First-principles data

* gas-phase ligand-exchange reaction TaCl5 + SiH(CH3)3 → TaHCl4 + SiCl(CH3)3: ωB97X-D3(BJ) activation entropy at 298 K and 1 bar (from separated reactants, singlet path) -170.5 J/(mol K), zero-point contribution to the activation enthalpy (from separated reactants, singlet path) 4.0 kJ/mol
* F on O's site in amorphous In-Ga oxide (In:Ga = 1:2), at an O site originally bonded to Ga at 1.81 Å, Ga at 1.86 Å, In at 2.06 Å, Fermi level at the conduction band minimum, against ½F2 and ½O2: HSE (remark: a learned potential made the glass; not checked against measurements; one site in one model; the ion has left its site, so it's more like an interstitial near a neutral vacancy) formation energy (charge -1) 0.54 eV
* the aqueous cleavage of the Ge-Si bond of Ge(OH)2F-SiH3 (a cluster model of SiGe) by HF, 3 further explicit waters, etchant at 1 mol/L, associative path: ωB97M-V/SMD//B3LYP-D4 (remark: this method missed its lab check; the change with temperature is unreliable; ωB97M-V's barriers for Ge and SiGe are far above those from measured etch rates) Gibbs energy barrier at 80 °C (largest rise from the reactants or any minimum reached first) 202.3 kJ/mol, log10 of the Eyring rate per bond in s⁻¹ (80 °C, 1 mol/L of etchant) -17.1
* the second intermediate in the aqueous cleavage of the Si-N bond of Si(NHSiH3)2(NH2)-NH2 (a cluster model of silicon nitride) by water (helped by H3PO4), 3 further explicit waters, etchant at 1 mol/L, associative path; at this point: adduct: ωB97M-V/SMD//B3LYP-D4 Si-N Wiberg bond order (bond to the leaving group) 0.46, intrinsic atomic orbital charge on the central Si 1.74 e, intrinsic atomic orbital charge on the leaving N -0.77 e, Si-O Wiberg bond order (new bond) 0.63
* SiMe(NMe2)3 adsorbed on bare Cu(111), coverage 1.14 per nm², intact: vdW-DF2 (remark: the same calculation in r2SCAN+rVV10 missed its lab check) adsorption energy (negative if bound) -0.58 eV
* gaseous SbO(OH)2, name: dihydroxooxoantimony: ωB97X-D3(BJ) Hirshfeld spin population on each hydroxo ligand 0.02
* reaction MoF5* + Si* → MoF4* + SiF* on Si-terminated tetragonal MoSi2(112): harmonic transition-state theory on RPBE//rev-vdW-DF2 (remark: the surface itself rearranges; further bonds break past the saddle) log10 of the backward rate constant in s⁻¹ (300 °C, per site at unit coverages) 3.6
* CoSi2, B step (close-packed, with a triangular microfacet) on the (111) surface, fluorite structure, unreconstructed, terrace ending in a whole Si-Co-Si layer, one layer high, from the vicinal (331) surface with terraces 7.6 Å wide, third lowest-energy edge termination in PBEsol at midway chemical potentials, whose least coordinated atom is Co with 4 neighbours, with 1 fewer Si atom per period than the crystal and its terraces would have: r2SCAN+rVV10 on rescaled PBEsol geometries (remark: run without spin, though a magnetic state lies lower; such dipoles came out smaller than the few measured ones) step dipole moment per period (positive if it lowers the work function) 0.494 D
* W (110), bare, reaction Hf(NMe2)4 → C8H23HfN4* + H* (by C-H scission; Hf(NMe2)4 = tetrakis(dimethylamido)hafnium) at a full inhibitor layer of benzotriazole (bound by benzotriazole → C6H5N3*; 2.0 per nm²), less one molecule per cell,, 1.48 nm² cell, gas at 10 Pa: transition-state theory on r2SCAN+rVV10 (remark: not checked against measurements; with estimated vibrations) Arrhenius activation energy of the reaction from the adsorbed state (250 °C) 0.44 eV, log10 of the prefactor of the reaction from the adsorbed state in s⁻¹ (250 °C) 13.1, log10 of the rate constant of the reaction from the adsorbed state in s⁻¹ (250 °C) 8.9, log10 of the reverse rate constant in s⁻¹ (250 °C) 1.1, log10 of the reaction probability per collision (250 °C) 0.0
* layer of I adatoms on the (111) surface of Rh, 1.01 nm² cell: r2SCAN+rVV10//rev-vdW-DF2 (remark: the slab's lower magnetic state isn't used) mean formation energy per adsorbate (1.0 per nm², against I2(g)) -2.57 eV, mean formation energy per adsorbate (2.0 per nm², against I2(g)) -2.56 eV, mean formation energy per adsorbate (3.0 per nm², against I2(g)) -2.55 eV, mean formation energy per adsorbate (4.0 per nm², against I2(g)) -2.53 eV, mean formation energy per adsorbate (5.0 per nm², against I2(g)) -2.40 eV, mean formation energy per adsorbate (6.0 per nm², against I2(g)) -2.23 eV
* the aqueous cleavage of the Si-O bond of Si(CH3)3-OSi(OH)3 (a cluster model of a silylated oxide or low-k film) by water (helped by H3PO4), 3 further explicit waters, etchant at 1 mol/L, direct path with no adduct: LC-ωPBE-D3(BJ)/SMD//B3LYP-D4 (remark: this method missed its lab check) Gibbs energy barrier at 25 °C (largest rise from the reactants or any minimum reached first) 97.5 kJ/mol, log10 of the Eyring rate per bond in s⁻¹ (25 °C, 1 mol/L of etchant) -4.3
* tausonite (TiSrO3), Sb-for-Ti substitution: DD-RSH-CAM (remark: this method missed its lab check) transition level above valence band (+1/0) 4.01 eV, transition level below conduction band (+1/0) 0.26 eV
* gas-phase dissociative ionization e⁻ + AlMe(PH3) → Al(PH3) + CH3⁺ + 2 e⁻: ωB97M-V//ωB97X-D3(BJ) (remark: not checked against measurements) thermochemical threshold energy at 0 K 12.71 eV
* Si, substitutional Zn, charge -1, spin 1/2, about Cs symmetry, nucleus: Zn with 4 Si at 2.35 to 2.50 Å, part of the defect, 2.5 Å from the atom with the most spin: DD-PBE0 on HSE06 geometries quadrupole coupling eQVzz/h of ⁶⁷Zn 31.6 MHz, net spin on the atom (in its Voronoi cell) 0.113 electrons
* surface reaction MoF4(ads) → MoF3(ads) + F(ads) on the Mo/N-terminated (001) plane of β-Mo2N: optB88-vdW//rev-vdW-DF2 (remark: the same calculation in rev-vdW-DF2 missed its lab check) activation barrier from the adsorbed reactant 0.85 eV
* Al in Fm-3m, substitutional Fe: GGA-PBEsol (remark: it's magnetic in only some functionals) local magnetic moment of the Fe defect atom along the cell's 1.12 μB
* Cl at an interstitial site in amorphous In-Ga-Zn oxide (In:Ga:Zn = 3:2:1 at. ratio), at a site where it rests at charge -1 as a chloride ion, with Cl bonded to Zn at 2.29 Å, Ga at 2.57 Å, Fermi level at the conduction band minimum, against ½Cl2: HSE06 (relaxed in HSE06) (remark: a learned potential made the glass; not checked against measurements; one site in one model) formation energy (charge -1) 0.18 eV
* reaction of HO2⁻ with SiH2-Si in aqueous solution (Si-Si bond oxidation, (100)-like edge of a Si10 cage cluster capped with H), 3 further explicit waters, etchant at 1 mol/L, multistep oxidation: PBE0-D3(BJ)/SMD//B3LYP-D4 (remark: this method missed its lab check) Gibbs energy barrier at 25 °C (largest rise from the reactants or any minimum reached first) 40.7 kJ/mol, log10 of the Eyring rate per bond in s⁻¹ (25 °C, 1 mol/L of etchant) 5.7
* gaseous WO2Me, name: methyldioxotungsten: ωB97M-V//ωB97X-D3(BJ) (remark: not checked against measurements) vertical ionization energy 9.21 eV, adiabatic ionization energy 8.72 eV, vertical electron affinity 1.77 eV, adiabatic electron affinity 1.99 eV, anion vertical detachment energy 2.24 eV
* NH3 adsorbed on the clean α-Al2O3(1-102) surface, coverage 0.82 per nm², intact: r2SCAN+rVV10 shortest bond from adsorbate N to surface Al 1.99 Å, shortest hydrogen bond (N-H···O, from the adsorbate's H to the acceptor) 1.94 Å, largest change in N-H bond length on adsorption 0.020 Å
* beta-Ga2O3 in C2/m, pair made of an Al-for-Ga substitution and a Si-for-Ga substitution, charge +1, on the Ga site with 6 O at 1.94 to 2.07 Å and the Ga site with 4 O at 1.84 to 1.87 Å: r²SCAN (remark: such values missed their lab check) initial-state O 1s binding-energy shift from the perfect crystal (one atom 3.5 Å from the defect's centre, the higher in value of 2 sorts there) 0.45 eV
* bare amorphous InGaZnO4, Cl atom (bonded to Si, and to In of the surface) of intact adsorbed Si2Cl6, coverage 0.86 per nm²: PBEsol ΔSCF on r2SCAN+rVV10 geometries (remark: its lab check passed, but had no case like this; one small patch, and a learned potential made the glass; at best metastable, as a reacted form is lower) core-level Cl 2p3/2 binding energy (from the vacuum level of the adsorbate-free surface, calibrated to one measured line) 205.67 eV
* AlH(CH3)2Br + TiBr3 → Ti(CH3)Br3 + AlH(CH3)Br reaction with all species adsorbed on Al-terminated Al3Ti(110): r2SCAN+rVV10//rev-vdW-DF2 (remark: the same calculation in rev-vdW-DF2 missed its lab check; may include the slab's own magnetism; the program warned about an electronic state) activation barrier from the separately adsorbed reactants 0.48 eV
* HfZrO4 in Pc, interstitial Ca, an ordered alloy, in the lowest form on its migration path: HSE (remark: depends on the cell's size; a rival form or path lies close; not checked against measurements) lowest principal value of the elastic dipole (positive if it expands the crystal) (charge +2, Fermi level at the valence band top) 24.4 eV, middle principal value of the elastic dipole (positive if it expands the crystal) (charge +2, Fermi level at the valence band top) 26.8 eV, highest principal value of the elastic dipole (positive if it expands the crystal) (charge +2, Fermi level at the valence band top) 31.4 eV